Computed values

At the PBE+U level, the silver (100) surface with two MgO layers and a NiO top layer at −0.2% strain shows a work function of 3.63 eV, an ordering energy of 63.8 meV, a film's stress of -1.76 N/m and a work of separation of 0.382 J/m². At the VASP (PBE+U) level, W(100)|ZnO|MnO|MnO at −1.5% strain shows a work function of 2.97 eV, an ordering energy of 44.3 meV, a film's stress of -2.89 N/m and a work of separation of 3.00 J/m².